1. 2H-aluminum nitride, complex of a N vacancy defect and a C substitutional on N, charge +1, spin 1/2, about Cs symmetry, nucleus: Al with 4 N at 1.89 Å, 3.13 Å from the atom with the most spin: DD-PBE0 on HSE06 geometries (remark: the isotropic part lacks core polarization) isotropic ²⁷Al hyperfine coupling a 8.59 MHz, axial ²⁷Al hyperfine coupling b (A∥ = a + 2b) 0.36 MHz
2. sapphire (aluminium oxide), N substitutional on O, charge 0, spin 1/2, about C2 symmetry, nucleus: Al with 5 O at 1.86 to 2.00 Å and 1 N at 1.89 Å, 1.89 Å from the atom with the most spin, mean of 2 alike: PBEsol on HSE06 geometries (remark: the isotropic part lacks core polarization) isotropic ²⁷Al hyperfine coupling a -18.6 MHz, axial ²⁷Al hyperfine coupling b (A∥ = a + 2b) 1.50 MHz